DFT results

Compound & Symmetry & Case & Theory & Formation energy E_f [eV] \\
\hline
SnInZr2 & P4/mmm & neutral Sn-on-In antisite (SnIn), 32-atom cell, μi = μi(pure element) & r²SCAN+SOC & 0.07 \\